DFT results

orthorhombic Ni₂OS₅Sr₂ (space group Amm2, no. 38) | DFT (LDA) (remark: doubtful: it includes the strain energy of another functional's geometry) | energy of mixing ΔE_mix (reference states: SrNiO₃ and SrNiS₃, both in space group P63/mmc): 31.39 meV atom⁻¹